First-principles data

crystal; space group; system; theory; remark; result
Zr3S; Cmcm; Br substituting for S, 1 in 6; hybrid DFT (HSE06); -; electronic density of states near the Fermi level (within about 0.4 eV) 0.504 states/eV per atom
cubic intermetallic MgYPdAg (110) surface; F-43m, No. 216; 16.8 Å slab; MACE-MPA-0 (machine-learned potential); -; γ_surf 0.8 J/m²
triclinic Bi3Sb3S2Te7; P1, No. 1; ultrathin sheet, thickness of 2 layers; r2SCAN+D4; doubtful; E_vac − E_VBM 5.0 eV
trigonal intermetallic Mg2Pd4In3; P-3m1, No. 164; v_In[0] defect (14-fold site), 36-atom supercell; r2SCAN+SOC; -; electronic density of states near the Fermi level (within about 0.4 eV) 0.354 states/eV per atom
orthorhombic zirconium zinc nitride (Zr2ZnN); Cmcm, No. 63; (100) slab, 6.5 Å slab; hybrid DFT (HSE06); doubtful: it includes the strain energy of another functional's geometry; γ_surf 2.2 J/m²
CaCo2Si2; I4/mmm; (100) surface, 9.6 Å film; hybrid DFT (HSE06); -; electronic density of states near the Fermi level (within about 0.2 eV) 0.332 states/eV per atom
Sr6SiSn2; P-62m; (10-10) surface, 22.4 Å film; DFT (r2SCAN); -; γ_surf 0.6 J/m²
SrNiAs2; Cmcm; -; hybrid DFT (HSE06); doubtful: it includes the strain energy of another functional's geometry; enthalpy of formation -0.8 eV atom⁻¹
Ru2O5; C2/m; (100) surface, 7.7 Å film; DFT (r2SCAN); -; "mean nearest-neighbor separation 1.859 Å; slab thickness between the outermost nuclei 5.921 Å; separation of the closest pair of atoms 1.773 Å"
tetragonal potassium lanthanum tin oxide (KLaSn2O6); P4/mmm, No. 123; -; MACE-MPA-0 (machine-learned potential); -; mean atomic volume 14 A^3/atom
trigonal barium bismuth oxide (BaBi2O6); P-31m, No. 162; -; r2SCAN+D4; -; enthalpy of formation -1.5 eV atom⁻¹
tetragonal intermetallic LaIrAl3 (100) surface; I4mm, No. 107; 6.4 Å slab; r2SCAN+D3(BJ); -; electronic density of states near the Fermi level (within about 0.2 eV) 0.675 states/eV per atom